compound; space group; case; functional; result; experiment
trigonal AlInCu2O4; P-3m1; -; DFT (PBEsol); "lattice parameter a 3.063 Å; lattice parameter c 11.52 Å"; -
beta-Si3N4; -; S atom occupying a N lattice site (S_N) (site 2 of 2), 1 out of 16; DFT (PBE); "lattice parameter a 7.773 Å; lattice parameter c 2.982 Å; average distance from the impurity site to the 3 nearest atoms 2.140 Å; volumetric strain based on volume per atom 4.952 %"; -
orthorhombic TiSi; Cmmm; Zr atom occupying a Ti lattice site (Zr_Ti), 1 out of 16; DFT (PBE); "lattice parameter a 3.664 Å; unit-cell parameter b 4.249 Å; lattice parameter c 3.814 Å; average distance from the impurity site to the 12 nearest atoms 2.843 Å; volumetric strain based on volume per atom 1.567 %"; -
ZrTiN2; R-3m; -; DFT (LDA); "lattice parameter a 3.080 Å; lattice parameter c 30.20 Å"; -
Si2CGe; P3m1; As substituting for Ge (site 2 of 3), 1 in 9; DFT (PBEsol); "lattice parameter a 3.419 Å; lattice parameter c 17.80 Å; average distance from the impurity site to the 4 nearest atoms 2.326 Å; volumetric strain based on volume per atom 0.836 %"; -
rhombohedral perovskite GaLaO3; -; -; DFT (PBE); "lattice parameter a 5.599 Å; lattice parameter c 13.46 Å; mass density 6.995 g/cm^3; mean nearest-neighbour distance 2.087 Å; average distance d_avg from Ga to the 6 nearest atoms 2.005 Å"; "a = 5.579, c = 13.54 Å (high-temperature, LaAlO3 type, high-temperature phase, hexagonal axes); GaLaO3 (perovskite, Pnma): density 7.208 g/cm³ (from unit-cell volume)"
trigonal Ge5Si3; P3m1; Al atom occupying a Ge lattice site (Al_Ge) (site 5 of 5), 1 out of 20; DFT (PBE); "lattice parameter a 3.983 Å; lattice parameter c 13.13 Å; average distance from the impurity site to the 4 nearest atoms 2.457 Å; volumetric strain based on volume per atom 0.249 %"; -
hexagonal AlSrSi; P-6m2; Ga atom occupying a Si lattice site (Ga_Si), 1 out of 8; DFT (r2SCAN); "lattice parameter a 4.268 Å; lattice parameter c 4.782 Å; average distance from the impurity site to the 3 nearest atoms 2.456 Å; volumetric strain based on volume per atom 0.904 %"; -